Q: What does r²SCAN give for La<sub>4</sub>NiPt<sub>3</sub>Si<sub>4</sub> (space group #5) (under an applied pressure of 0.5 GPa)?
A: The lattice parameter along the a axis is 6.005 Å, the lattice constant b is 14.43 Å, the lattice parameter c is 6.005 Å, the volumetric mass density is 8.374 g/cm^3, the mean nearest-neighbour distance is 2.637 Å and the shortest Pt–neighbor distance in the first coordination shell is 2.448 Å.

Task: estimate the optB86b-vdW+SOC result for TaVCo<sub>2</sub>Sb<sub>2</sub> (space group #115).
Answer: mean density of states in a window of roughly ±0.2 eV centred on E<sub>F</sub> 0.849 states/eV per atom, largest single-site spin moment (m<sub>max</sub>) 1.766 μB and largest absolute orbital contribution to an atom's magnetic moment 0.033 μB

Q: What does HSE06+D3 give for Mg<sub>2</sub>Al<sub>2</sub>Te<sub>4</sub>Se (space group #164) (-1% uniaxial deformation along [1-100]) (remark: without LO-TO splitting)?
A: The highest optical phonon frequency at Γ is 421 cm⁻¹.

Task: estimate the GGA-PBEsol result for Hf3Ru2Au (space group P4/mmm) (on the lattice of Hf3Ru2Cu).
Answer: frequency of the lowest Γ-point optical mode (negative values denote imaginary frequencies) 61.38 cm⁻¹

Q: What does r²SCANh give for Cs<sub>4</sub>IrO<sub>4</sub> (space group #12)?
A: The largest single-site spin moment (m<sub>max</sub>) is 1.401 μB.

Q: What does MS0 give for Mg6In2N (space group Fm-3m)?
A: The calculated bandgap is 0.00 eV.

Q: What does r²SCAN+rVV10 give for RhAg<sub>4</sub> (space group #87) (-1.2% uniaxial deformation along [001])?
A: The calculated bandgap is 0.00 eV.

Q: What does GGA-PBEsol give for RbCdYCl<sub>6</sub> (space group #149) (remark: doubtful)?
A: The hole conductivity effective mass (directional harmonic mean) is 4.939 mₑ.

Q: What does r²SCAN+D3(BJ) give for BaAg2GeSSe3 (space group P1)?
A: The hole conductivity effective mass (directional harmonic mean) is 0.428 mₑ.

Task: estimate the PBEsol+D3 result for InGaSTe (space group #164) ((0001) in-plane biaxial strain of -0.5%).
Answer: cell volume per atom 26.5 Å³ per atom

Q: What does r²SCAN give for Al<sub>2</sub>SSe<sub>2</sub> (space group #9) (in the unit cell of Ga<sub>2</sub>SSe<sub>2</sub>)?
A: The static dielectric constant is 8.1.

Task: estimate the r²SCAN result for Ga<sub>2</sub>BP<sub>3</sub> (space group #156) (under biaxial strain of -2.25% in the (0001) plane, other dimensions fixed).
Answer: mean nearest-neighbour distance 2.136 Å, shortest P–neighbor distance in the first coordination shell 1.952 Å and longest P–neighbour distance in the first coordination sphere 2.328 Å